{"formula": "Se3TeZn4", "sg": "P-43m", "xc": "PBEsol", "bulk modulus [GPa]": 61}
{"formula": "AlGaN2", "sg": "P3m1", "xc": "PET-OMAD-S (machine-learned potential)", "bulk modulus [GPa]": 190}
{"formula": "Cd2PbRb2Te4", "sg": "C2/m", "xc": "PBEsol", "bulk modulus [GPa]": 21}
{"formula": "Ba4SbP", "sg": "Cmcm", "xc": "PET-MAD-S 1.6 (machine-learned potential)", "bulk modulus [GPa]": 29}
{"formula": "CaPb2BrCl5", "sg": "Cm", "xc": "rVV10", "bulk modulus [GPa]": 24}
{"formula": "InGa3Sb2As2", "sg": "P3m1", "xc": "PET-OMat-S (machine-learned potential)", "bulk modulus [GPa]": 48}
{"formula": "BaCdO2", "sg": "P3121", "xc": "PBEsol0+SOC", "bulk modulus [GPa]": 83}
{"formula": "Au2NiSr", "sg": "R3m", "xc": "PBEsol", "bulk modulus [GPa]": 64}